{"formula": "CaPtP", "sg": "I41md", "xc": "MACE-MPA-0 (machine-learned potential)", "lowest Γ-point phonon frequency excluding acoustic modes (imaginary reported as negative) [cm⁻¹]": 68.14}
{"formula": "Rb2LuScS4", "sg": "P-3m1", "xc": "r²SCAN", "lowest Γ-point phonon frequency excluding acoustic modes (imaginary reported as negative) [cm⁻¹]": 46.69, "⟨ε_∞⟩": 4.823, "orientationally averaged refractive index in the long-wavelength limit": 2.196, "double refraction (n_e − n_o)": -0.254}
{"formula": "rhombohedral Ca₂TlIO₆", "sg": "R3", "xc": "r²SCAN+D3(BJ)", "lowest Γ-point phonon frequency excluding acoustic modes (imaginary reported as negative) [cm⁻¹]": 67.33, "⟨ε_∞⟩": 3.832, "orientationally averaged refractive index in the long-wavelength limit": 1.958}
{"formula": "trigonal CdZn₅S₄Te₂", "sg": "P3m1", "xc": "Stillinger-Weber (force field)", "lowest Γ-point phonon frequency excluding acoustic modes (imaginary reported as negative) [cm⁻¹]": 37.49}
{"formula": "orthorhombic Ta₅Pt", "sg": "Cmmm", "xc": "GGA-PBEsol", "lowest Γ-point phonon frequency excluding acoustic modes (imaginary reported as negative) [cm⁻¹]": 100.4}
{"formula": "orthorhombic TiMo₂TaSi₄", "sg": "Pmm2", "xc": "GGA-PBEsol", "lowest Γ-point phonon frequency excluding acoustic modes (imaginary reported as negative) [cm⁻¹]": 38.24}
{"formula": "SrZnSi", "sg": "P63/mmc", "xc": "HSE", "lowest Γ-point phonon frequency excluding acoustic modes (imaginary reported as negative) [cm⁻¹]": 90.15}
{"formula": "orthorhombic Ga₃AlSb₂As₂", "sg": "Fmm2", "xc": "GGA-PBEsol", "lowest Γ-point phonon frequency excluding acoustic modes (imaginary reported as negative) [cm⁻¹]": 61.76}
{"formula": "skippenite (Bi2Se2Te)", "sg": "R-3m", "case": "+1.2% shear strain between [1-100] and [11-20]", "xc": "r²SCAN+D3(BJ)", "lowest Γ-point phonon frequency excluding acoustic modes (imaginary reported as negative) [cm⁻¹]": 41.55}
{"formula": "L10 VPt", "case": "ε_[001] = -2%, uniaxial", "xc": "r²SCAN", "lowest Γ-point phonon frequency excluding acoustic modes (imaginary reported as negative) [cm⁻¹]": 179.5}
{"formula": "tetragonal LiHg₂BSe₄", "sg": "I4̄", "case": "biaxially strained by +3% in the (001) plane", "xc": "PBE0", "lowest Γ-point phonon frequency excluding acoustic modes (imaginary reported as negative) [cm⁻¹]": 31.88}
{"formula": "rhombohedral Pt₂Cu₃", "sg": "R3̄m", "case": "biaxially strained by +2.4% in the (0001) plane", "xc": "r²SCAN", "lowest Γ-point phonon frequency excluding acoustic modes (imaginary reported as negative) [cm⁻¹]": 48.94}
{"formula": "tetragonal ordered Mg₀.₄Zn₀.₆Te", "sg": "I4̄m2", "case": "ε_[110] = +1.5%, uniaxial", "xc": "r²SCAN", "lowest Γ-point phonon frequency excluding acoustic modes (imaginary reported as negative) [cm⁻¹]": 35.05, "⟨ε_∞⟩": 6.551, "orientationally averaged refractive index in the long-wavelength limit": 2.559}
{"formula": "Nb8Hf", "sg": "I4/mmm", "xc": "GGA-PBEsol", "lowest Γ-point phonon frequency excluding acoustic modes (imaginary reported as negative) [cm⁻¹]": 91.12}
{"formula": "TaP", "sg": "P-62m", "xc": "GGA-PBEsol", "lowest Γ-point phonon frequency excluding acoustic modes (imaginary reported as negative) [cm⁻¹]": 32.11}
{"formula": "Ti2Rh", "sg": "I4/mmm", "case": "+1% biaxial strain in the (100) plane", "xc": "optB88-vdW", "lowest Γ-point phonon frequency excluding acoustic modes (imaginary reported as negative) [cm⁻¹]": 158.4}
{"formula": "monoclinic La₂LuAlO₆", "sg": "P2₁/c", "case": "lattice parameters set to La₂LuScO₆ values", "xc": "r²SCAN", "lowest Γ-point phonon frequency excluding acoustic modes (imaginary reported as negative) [cm⁻¹]": 71.50, "⟨ε_∞⟩": 4.336, "orientationally averaged refractive index in the long-wavelength limit": 2.082}
{"formula": "monoclinic Sr₂CaNi₃Si₆", "sg": "C2/m", "xc": "HSE", "lowest Γ-point phonon frequency excluding acoustic modes (imaginary reported as negative) [cm⁻¹]": 96.32}
{"formula": "tetragonal Li₂TlGaTe₄", "sg": "I4̄", "case": "uniaxially strained by +2% along [001], zero transverse strain", "xc": "r²SCAN", "lowest Γ-point phonon frequency excluding acoustic modes (imaginary reported as negative) [cm⁻¹]": 41.93, "⟨ε_∞⟩": 7.795, "orientationally averaged refractive index in the long-wavelength limit": 2.792}
{"formula": "rhombohedral NaZnSeH", "sg": "R3̄m", "case": "+1.5% (112̄0) biaxial strain, out-of-plane dimension fixed", "xc": "r²SCAN", "lowest Γ-point phonon frequency excluding acoustic modes (imaginary reported as negative) [cm⁻¹]": 46.89, "⟨ε_∞⟩": 4.576, "orientationally averaged refractive index in the long-wavelength limit": 2.139}
{"formula": "CuAl2-type FeGe₂", "case": "biaxially strained by +1.6% in the (110) plane", "xc": "r²SCAN", "lowest Γ-point phonon frequency excluding acoustic modes (imaginary reported as negative) [cm⁻¹]": 121.7}
{"formula": "K5NaO2Po", "sg": "P4/mmm", "xc": "GGA-PBEsol", "lowest Γ-point phonon frequency excluding acoustic modes (imaginary reported as negative) [cm⁻¹]": 67.57}
{"formula": "L12 Ni3Sn", "sg": "Pm-3m", "xc": "HSE", "lowest Γ-point phonon frequency excluding acoustic modes (imaginary reported as negative) [cm⁻¹]": 144.1}
{"formula": "monoclinic ScHfTi₂C₄", "sg": "P2/m", "xc": "SevenNet-l3i5 (machine-learned potential)", "lowest Γ-point phonon frequency excluding acoustic modes (imaginary reported as negative) [cm⁻¹]": 148.9}